First-principles data

BaInAlF6 (P3m1) / r²SCAN / isochoric specific heat capacity (298 K) 0.488 J/g·K
Al2TeS2 (I41md), at 300 K / r²SCAN+rVV10 / phonon frequency below which 50% of the heat is carried 32 1/cm / phonon frequency below which 90% of the heat is carried 170 1/cm
vacancy-ordered double perovskite rubidium hexabromostannate, hole carriers / HSE06 + SOC / absolute Seebeck coefficient S(T = 600 K) at doping level N = 1e+18 cm⁻³ 715 μV/K / absolute Seebeck coefficient S(T = 600 K) at doping level N = 1e+19 cm⁻³ 517 μV/K / absolute Seebeck coefficient S(T = 600 K) at doping level N = 1e+20 cm⁻³ 323 μV/K / absolute Seebeck coefficient S(T = 600 K) at doping level N = 1e+21 cm⁻³ 147 μV/K
BaSrTi2O6 (BST50) (I4mm) / r²SCAN (remark: has imaginary modes) / ε∞ 5.50 / refractive index (RI) 2.34 / birefringence δ 0.104 / R (below Eg) 0.162 / electronic polarisability 17.8 Å³ per formula unit / highest infrared-active longitudinal optical mode frequency 751 1/cm [measured: Ba0.5Sr0.5TiO3 (alloy, Pm-3m): electronic permittivity = 5.37 (298 K, square of refractive index, film deposited at 0% OMR, refractive index squared), refractive index = 2.37 (film, at 600 nm, 298 K)]
BaAu2SnSe3S (P1), CB electrons / r²SCAN + SOC (remark: The undoped crystal's own electrons and holes change the coefficient by 10 μV/K or more up to 10¹⁸ per cm³ at 900 K, and the second set's often at heavier doping and lower temperature too. Those values hang on the gap, and on giving electrons and holes the same relaxation time. r2SCAN usually makes a gap too narrow. HSE06 gives these bands a gap of 1.29 eV) / absolute Seebeck coefficient S(T = 300 K) at doping level N = 1e+18 cm⁻³ -409 μV/K / absolute Seebeck coefficient S(T = 300 K) at doping level N = 1e+19 cm⁻³ -225 μV/K / absolute Seebeck coefficient S(T = 300 K) at doping level N = 1e+20 cm⁻³ -98 μV/K / absolute Seebeck coefficient S(T = 300 K) at doping level N = 1e+21 cm⁻³ -55 μV/K
K2U2O7 (P21/c), electrons / HSE06 + SOC / absolute Seebeck coefficient S(T = 900 K) at doping level N = 1e+18 cm⁻³ -711 μV/K / absolute Seebeck coefficient S(T = 900 K) at doping level N = 1e+19 cm⁻³ -513 μV/K / absolute Seebeck coefficient S(T = 900 K) at doping level N = 1e+20 cm⁻³ -315 μV/K / absolute Seebeck coefficient S(T = 900 K) at doping level N = 1e+21 cm⁻³ -117 μV/K
CsAlF4 (cesium tetrafluoroaluminate) (P-62m) / r²SCAN / refractive index n⊥ for polarisation normal to c 1.435 / nc 1.458
calcium cobalt niobium oxide (Ca2CoNbO6) (P21/c), calculated at 600 K / r²SCAN+U / phonon frequency below which 50% of the heat is carried 81 1/cm / phonon frequency below which 90% of the heat is carried 297 1/cm
strontium copper oxide (Sr2Cu2O5) (Pbam), calculated at 300 K / r²SCAN / 3rd-order/2nd-order force ratio in percent for thermal displacements with classical statistics 21 / Γ_4ph as a percentage of Γ_total for heat-carrying phonons 10 / percentage of κ_lat carried by phonon coherences 13
neodymium chromium sulfide (NdCrS3) (Pnma) / r²SCAN / phonon cutoff frequency 381 1/cm / highest LO phonon frequency at Γ 380 1/cm / DOS-weighted average phonon frequency ωav 219 1/cm / ΘD from the first moment of the phonon DOS 419 K / largest gap in the phonon spectrum 0 1/cm / zero-point vibrational energy (ZPVE) 40.6 meV/atom
Cr4Al13Si4 (F-43m) / r²SCAN (remark: without LO-TO splitting) / highest-frequency Γ mode without LO–TO splitting 509 1/cm
gadolinium copper oxide (GdCuO2) (P63/mmc) / r²SCAN / vibrational Helmholtz free energy at 50 K 52 meV/atom / vibrational Helmholtz free energy at 100 K 49 meV/atom / vibrational Helmholtz free energy at 200 K 34 meV/atom / vibrational Helmholtz free energy at 298 K 10 meV/atom / vibrational Helmholtz free energy at 600 K -100 meV/atom / vibrational Helmholtz free energy at 1000 K -304 meV/atom
La3UO6Cl3 (P63/m), calculated at 600 K / r²SCAN / lattice thermal conductivity 1.1 W m⁻¹ K⁻¹ / isotopically pure κph 1.1 W m⁻¹ K⁻¹ / lattice contribution to the thermal conductivity with 100 nm grains 1.0 W m⁻¹ K⁻¹ / phonon thermal diffusivity 0.46 mm²/s / CV 2.32 MJ/(m³ K) / anharmonic phonon line width in % of frequency (heat-capacity-weighted average) 6.5
grandidierite (MgAl3SiO6(BO3)), calculated at 600 K / r²SCAN / 3rd-order/2nd-order force ratio in percent for thermal displacements with classical statistics 18 / Γ_4ph as a percentage of Γ_total for heat-carrying phonons 8 / percentage of κ_lat carried by phonon coherences 20
ordered YInSe0.5S1.5 (P3m1) / r²SCAN / NLO coefficient d_powder 7.24 pm/V / d_max for E(2ω) ∥ E(ω) 14.4 pm/V / Miller's delta 0.022 pm/V
SnGeO3 (R-3) / r²SCAN / Froehlich coupling parameter of the electron polaron 3.20 / polaron binding energy E_pol (electron) 126 meV / polaron mass for electrons 1.3 m_e / hole polaron coupling constant (Froehlich alpha) 4.65 / hole polaron binding energy 187 meV / polaronic hole mass 4.3 m_e